Calculated properties

Crystal; Symmetry; Case; Method; Remark; EA [eV]
intermetallic DyNiBi; F-43m, no. 216; (100) face, half a layer of Ni termination above DyBi, from the bulk band edges; r²SCAN; 4f levels left out; 3.4
ordered CdGeAs0.5P1.5; C2, no. 5; (100) face, half a layer of AsP termination above CdGe, from the bulk band edges; r²SCAN; -; 4.4